## CaAuZn3 in Cmcm
DFT (r2SCAN) results
quadrupole coupling size (Au): 156 MHz
highest NQR line (Au): 79.0 MHz

## I4/mmm Sm2O2Te(103) on I4/mmm Bi2O2Se(103)
r²SCAN+rVV10 with HSE06 band edges results
remark: 4f levels left out
conduction offset (film less substrate): 1.97 eV

## orthorhombic W2C(010) on a cubic ErAuSn(110) substrate
r²SCAN+rVV10 results
remark: this method failed a lab check: work of separation
work of separation: 3.24 J/m²

## La2Ir3Ga in R-3m
DFT (r2SCAN) results
quadrupole coupling size (Ir): 528 MHz
highest NQR line (Ir): 283 MHz

## NiAuGa in C2/m, 197Au Mössbauer spectrum
DFT (r2SCAN) results
quadrupole splitting (Au): -1.96 mm/s
field gradient Vzz (Au): -18.1 ×10²¹ V/m²
field gradient's asymmetry (Au): 0.35

## Cu2FeAsO6 in P1
r²SCAN+U results
rms displacement along one axis at 0 K (Cu): 0.040 Å
rms displacement along one axis at 0 K (Fe): 0.040 Å
rms displacement along one axis at 0 K (As): 0.032 Å
rms displacement along one axis at 0 K (O): 0.053 Å

## tetragonal NbAs(001) on a trigonal HfTe2(0001) substrate
r²SCAN+rVV10 results
remark: the work of separation and contact potential missed their lab checks
work of separation: 0.39 J/m²
shortest distance across: 3.57 Å
contact potential: -0.39 eV

## Tb3WO6(BO3) in P63, Nb on W's site, in the growth that favours it most
r²SCAN with HSE06 band edges results
remark: further charges may be stable
formation energy with Fermi level in mid gap: 0.53 eV

## La3AlO in Cmcm
r²SCAN+rVV10 results
plasma frequency: 2.25 eV
rms Fermi velocity: 2.93 ×10⁵ m/s
resistivity times mean free path: 30.3 ×10⁻¹⁶ Ω m²
lowest plasma frequency: 1.24 eV
highest plasma frequency: 3.14 eV
resistivity times mean free path along best axis: 17.0 ×10⁻¹⁶ Ω m²

## trigonal K2GeF6, Al_Ge defect, growth conditions most conducive to defect formation
r²SCAN with HSE06 band edges results
remark: further charges may be stable
formation energy with Fermi level in mid gap: -0.61 eV

## CsAlO2 in Fd-3m, 300 K
DFT (r2SCAN) results
median free path (heat carriers): 3.5 nm

## PbUO2(SeO3)2 in Pmc21, V on U's site, in the growth that favours it most
r²SCAN with HSE06 band edges results
remark: further charges may be stable
formation energy with Fermi level in mid gap: 1.33 eV

## SiC(110) (F-43m) on a cuprite Cu2O(110) substrate
r²SCAN+rVV10 results
work of separation: 2.63 J/m²
interface dipole: 1.01 eV

## Ba8AgAu2N in Cmmm, 197Au Mössbauer spectrum
DFT (r2SCAN) results
quadrupole splitting (Au): 0.27 mm/s
field gradient Vzz (Au): 2.58 ×10²¹ V/m²
field gradient's asymmetry (Au): 0.11

## FePd8 in I4/mmm
r²SCAN with spin–orbit coupling results
magnetic anisotropy constant: 0.13 MJ/m³
magnetic anisotropy energy: 0.11 meV per magnetic atom
magnetic anisotropy field: 0.61 T
magnetic hardness parameter: 0.75
bound on the energy product: 60 kJ/m³

## Y4TiO4Se4 in C2/m
r²SCAN with spin–orbit coupling results
remark: The undoped crystal's own electrons and holes change the coefficient by 10 μV/K or more up to 10¹⁸ per cm³ at 600 K and up to 10²⁰ at 900 K, and the second set's often at heavier doping and lower temperature too. Those values, of which some even have their sign reversed, hang on the gap, and on giving electrons and holes the same relaxation time. r2SCAN usually makes a gap too narrow. HSE06 gives these bands a gap of 1.18 eV
undoped Seebeck coefficient (third, 300 K): 794 μV/K

## AgCrZrS4 in Imma
DFT (r2SCAN) results
vibrational free energy (298 K): -8 meV/atom
vibrational free energy (600 K): -131 meV/atom
vibrational free energy (1000 K): -353 meV/atom

## tetragonal Cu2CdSiTe4(001)/cubic PbS(100) heterojunction
r²SCAN+rVV10 with HSE06 band edges results
remark: this method missed its lab check
conduction offset (film less substrate): 1.14 eV

## SrAuGe in Pmmm
DFT (r2SCAN) results
field gradient Vzz (Au): 44.0 ×10²¹ V/m²
field gradient's asymmetry (Au): 0.22
quadrupole coupling size (Au): 581 MHz
highest NQR line (Au): 293 MHz
field gradient's asymmetry (Ge): 0.45

## trirutile ZnTa2O6, W_Ta defect
r²SCAN with HSE06 band edges results
transition level above valence band (+1/0): 3.37 eV
transition level below conduction band (+1/0): 1.10 eV
transition level above valence band (0/-1): 3.61 eV
transition level below conduction band (0/-1): 0.86 eV
transition level above valence band (-1/-2): 3.93 eV
transition level below conduction band (-1/-2): 0.54 eV

## FeCoPt2 in P4/mmm
DFT (r2SCAN) results
field gradient Vzz (Pt): 7.51 ×10²¹ V/m²
field gradient's asymmetry (Pt): 0.10

## SmRe4Si2 in P42/mnm
DFT (r2SCAN) results
lowest plasmon: 19.57 eV
width of hyperbolic range: 0.00 eV

## BaIrGe in P213
DFT (r2SCAN) results
field gradient Vzz (Ir): 25.9 ×10²¹ V/m²
field gradient's asymmetry (Ir): 0.00

## Fe2Pt in C2/m
r²SCAN with spin–orbit coupling results
orbital moments (spins along [2 0 −3], Pt): 0.091 μB
orbital moments (spins along [0.62 0 1], Pt): 0.095 μB